Calculated properties

According to r2SCAN+rVV10, orthorhombic Sc2ZrN (space group Immm) has a net spin moment of 0.00 Bohr magnetons per atom.

At the r2SCANh level, triclinic NaLi16Tl15Zn16S32 (space group P1) shows a net spin moment of 0.00 Bohr magnetons per atom.

According to HSE06 hybrid DFT, monoclinic Na8Tl7Ni8GeF48 (space group C2) (remark: the magnetic order is undecided) has a net spin moment of 0.07 Bohr magnetons per atom.

According to r2SCAN meta-GGA, hexagonal La3MgBi5 (space group P63/mcm) has a net spin moment of 0.00 Bohr magnetons per atom.

At the r2SCAN meta-GGA level, ScOsP (space group P-62m) shows a net spin moment of 0.00 Bohr magnetons per atom.

According to r2SCAN meta-GGA, orthorhombic Pd5Ga2Si (space group Pbam) has a net spin moment of 0.00 Bohr magnetons per atom.

At the r2SCAN+rVV10 level, Ta3Al (space group Cmcm) shows a net spin moment of 0.00 Bohr magnetons per atom.

At the r2SCAN meta-GGA level, SnSi7 (space group P-43m) shows a net spin moment of 0.00 Bohr magnetons per atom.

According to r2SCAN+rVV10, rhombohedral Hg13Cd2 (space group R-3m) has a net spin moment of 0.00 Bohr magnetons per atom.

At the DFT (PBEsol) level, Fe6Si2B (space group P-62m) shows a net spin moment of 1.32 Bohr magnetons per atom.

According to r2SCAN+U+rVV10, triclinic Li7W5O16 (space group P1) has a net spin moment of 0.00 Bohr magnetons per atom.

According to revTPSS, tetragonal Ca5Ni3 (space group I4/mcm) has a net spin moment of 0.00 Bohr magnetons per atom.